Calculated properties

Compound & System & Method & Remark & O 1s binding energy shift in the initial-state approximation, relative to the O mean in the pristine film [eV] & O 1s binding energy shift without final-state effects, relative to the same atom in the absence of the defect [eV] \\
\hline
amorphous InGaZnO4 (cooled at 3 K/ps) & O atom (bonded to 1 In and 2 Ga; 3.53 Å from the defect) at interstitial H (charge +1; as a hydroxyl; nearest metals Zn at 2.4 Å, In at 2.6 Å, In at 2.7 Å, Zn at 2.9 Å and Zn at 3.0 Å) & DFT (r2SCAN) & not checked against measurements; a learned potential made the glass; without the cell's charged background, about 0.2 eV higher per unit of positive charge; with the core hole its sign may differ & -0.03 & 0.14 \\